[TASK on r2SCAN geometries] GaSb (F-43m) with O on 3.12% of the Sb sites (5.5×10²⁰ cm⁻³), periodic array of neutral dopants, at the undoped r2SCAN+rVV10 lattice, site symmetry 3m, no spin-orbit coupling (remark: not checked against measurements; another form is close in energy, and other methods may prefer it; its carriers are neither clearly free nor bound): calculated average in-gap impurity band energy relative to the VBM = 0.77 eV, calculated minimum energy E_min of the impurity-derived gap states (vs. VBM) = 0.08 eV, calculated top of the impurity band in the band gap, measured from the valence band maximum = 1.00 eV, degree of filling of the impurity band in the forbidden gap = 50 %, weight of the in-gap impurity states on the O site = 4 %, proportion of the impurity-induced gap states on the oxygen atom's nearest neighbours = 28 %
[HSE06 on r2SCAN geometries] InGaZnO₄ (R3m) containing 3.1×10²¹ cm⁻³ of Sb_Zn defects (25% of Zn sites), structure with Ga and Zn occupying different layers, periodically repeated neutral dopant, undoped r2SCAN lattice parameters, site symmetry 1, scalar-relativistic (remark: not checked against measurements; the host is distorted throughout the cell; another form is close in energy, and other methods may prefer it; the valence band edge is ill-defined): calculated average in-gap impurity band energy relative to the VBM = 1.24 eV, calculated minimum energy E_min of the impurity-derived gap states (vs. VBM) = 0.65 eV, calculated top of the impurity band in the band gap, measured from the valence band maximum = 1.40 eV, degree of filling of the impurity band in the forbidden gap = 100 %, weight of the in-gap impurity states on the Sb site = 31 %, proportion of the impurity-induced gap states on the antimony atom's nearest neighbours = 52 %
[r²SCAN] heavily doped GaSb (F-43m) with 1.56% substitution of Sb by O ([O] = 2.7×10²⁰ cm⁻³), neutral dopants repeated periodically, r2SCAN-rVV10 lattice constants of the undoped host, site symmetry 3m, SOC neglected (remark: not checked against measurements; another form is close in energy, and other methods may prefer it): calculated average in-gap impurity band energy relative to the VBM = 0.37 eV, calculated minimum energy E_min of the impurity-derived gap states (vs. VBM) = 0.00 eV, calculated top of the impurity band in the band gap, measured from the valence band maximum = 0.53 eV, degree of filling of the impurity band in the forbidden gap = 50 %, weight of the in-gap impurity states on the O site = 5 %, proportion of the impurity-induced gap states on the oxygen atom's nearest neighbours = 25 %
[HSE06 on r2SCAN geometries] F-43m SiGe with [Se_Si] = 1.5×10²¹ cm⁻³ (6.25% of Si sites), ordered alloy, periodic neutral dopants on -43m-symmetry sites, pristine r2SCAN cell, no SOC (remark: not checked against measurements; its carriers are neither clearly free nor bound): calculated average in-gap impurity band energy relative to the VBM = 0.91 eV, calculated minimum energy E_min of the impurity-derived gap states (vs. VBM) = 0.47 eV, calculated top of the impurity band in the band gap, measured from the valence band maximum = 1.22 eV, degree of filling of the impurity band in the forbidden gap = 100 %, weight of the in-gap impurity states on the Se site = 11 %, proportion of the impurity-induced gap states on the selenium atom's nearest neighbours = 39 %
[TASK on r2SCAN+rVV10 geometries] 2H-stacked MoTe₂ (P63/mmc) in which osmium substitutes for 4.17% of the molybdenum atoms (impurity density 5.4×10²⁰ cm⁻³), bulk van der Waals crystal, ordered neutral dopants, lattice fixed at undoped-host r2SCAN+rVV10 values, mm2 (C2v) site, without spin-orbit coupling (remark: not checked against measurements): calculated average in-gap impurity band energy relative to the VBM = 0.42 eV, calculated minimum energy E_min of the impurity-derived gap states (vs. VBM) = 0.30 eV, calculated top of the impurity band in the band gap, measured from the valence band maximum = 0.49 eV, degree of filling of the impurity band in the forbidden gap = 100 %, weight of the in-gap impurity states on the Os site = 16 %, proportion of the impurity-induced gap states on the osmium atom's nearest neighbours = 8 %